First-principles data

Pd9Ta2Zn (P4/mmm, no. 123) was studied in r²SCAN, where its average interband ε₂ between 800 and 2500 nm equals 28.